Computed values

- RhCo (space group P6̄m2): PET-OMat-S (machine-learned potential) bulk modulus K 140 GPa
- indium monosulfide (InS) (space group P6₃/mmc): PET-OMat-S+D3(BJ) (machine-learned potential) formation enthalpy -0.6 eV/atom; vs observed: InS (Pnnm): formation enthalpy = -33 kcal/mol (298 K)
- GeSSe (space group P3m1): DFT-LDA formation enthalpy -0.2 eV/atom
- Mg3H2Cl4 (space group I4/mmm), (100) surface, 14.6 Å film: HSE06@PBE electron affinity 3.1 eV
- zinc-blende InSb (space group F-43m), (110) surface, 14.1 Å film: WC electron affinity 4.2 eV; vs observed: electron affinity = 4.59 eV (single crystal, (110) face, photoelectric threshold minus gap)
- L12 MnNi₃(111) surface (space group Pm3̄m), 6.1 Å film: GGA-PBEsol density of states within about 0.2 eV of the Fermi energy 1.290 states/eV per atom, spin polarization near EF -35.91 %, largest on-site spin moment 3.417 μB
- MgZn₃S₃Se(010) surface (space group Cm), 7.8 Å film: GGA-PBEsol calculated lowest direct bandgap 2.633 eV
- Li₂ClF (space group P4/mmm): GGA-PBEsol mean atomic volume 13 Å³ per atom
- In₃Al₂P₄As (space group Cm): r²SCAN lattice constant a 13.47 Å, b lattice parameter 4.073 Å, c-axis lattice parameter 9.996 Å
- wurtzite zinc sulfide(101̄0) surface (space group P6₃mc), 10.0 Å film: PBE0@PBE calculated band gap 4.1 eV; vs observed: bulk ZnS (2H, P63mc): band gap = 3.91 eV (2 K, gap at Gamma)
- TaTi (space group Pm-3m): MACE-MPA-0 (machine-learned potential) mean atomic volume 17 Å³ per atom
- zinc oxide (ZnO), slab model of the (101̄0) surface, about 11 Å thick, with Ni for the outermost Zn: optB88-vdW magnetic moment 0.2 μ_B/atom
- KNi₂Se₂ (space group I4/mmm), Mn-on-Ni substitution, 1 in 10: r²SCAN lattice constant a 3.846 Å, c-axis lattice parameter 13.91 Å, average distance from the dopant site to its 4 nearest neighbors 2.489 Å, relative variation of the volume per atom 3.225 %
- Ta₄InTe₄Se₄(001) surface (space group F4̄3m), 16.8 Å film: r²SCAN vacuum work function 4.8 eV
- tantalum disulfide (TaS₂), neutral S-site vacancy in a sheet, under +4% of biaxial strain in its plane, 36-atom cell: HSE (remark: doubtful: the k-mesh, or the interpolation on it, may be too coarse) ionization energy 6.0 eV
- Ti₂CN (space group P4/mmm): GGA-PBE (remark: doubtful: it includes the strain energy of another functional's geometry) ΔE_mix vs. Fm3̄m TiN and Fm3̄m TiC -35.77 meV/atom
- MgB₂TiO₆ (space group R3̄), Cu-on-Mg substitution, 14.3% Cu: GGA-PBEsol net spin magnetic moment per cell 0.998 μB, largest on-site spin moment 0.638 μB
- Fe₂CoNi (space group Cmcm): EAM (force field) (remark: doubtful: it relaxed to a cell whose proportions differ from the given one's by over 8%) bulk modulus K 157 GPa
- Cd₄TeS₃ (space group P4̄3m): GGA-PBEsol frequency of the highest optical mode at Γ in the computed cell 264.6 cm^-1, ΔE_mix vs. F4̄3m CdS and F4̄3m CdTe 30.13 meV/atom
- iron chromium sulfide (FeCr₂S₄) (space group I4₁/amd), Co-on-Cr substitution, 1 in 8: HSE net spin magnetic moment per cell 5 μB, largest on-site spin moment 3.226 μB
- SrZrAg2Ga2 (space group Imm2): MACE-MPA-0 (machine-learned potential) (remark: without LO-TO splitting) highest phonon wavenumber at q = 0 (without LO–TO splitting) 186 cm^-1
- HfVGe, slab model of the (001) surface, about 7 Å thick (on the ordered crystal's own axes), with Ga for the outermost Ge: GGA-PBE vacuum work function 3.5 eV
- gallium phosphide (GaP) (space group R3̄m), neutral Ga on the P site, under +0.75% of biaxial strain in the (0001) plane, 28-atom cell: PW91 net spin magnetic moment per cell 0.002 μB, largest on-site spin moment 0.000 μB
- Ca4BiSbO (space group Cmcm): SevenNet-0 (machine-learned potential) bulk modulus K 42 GPa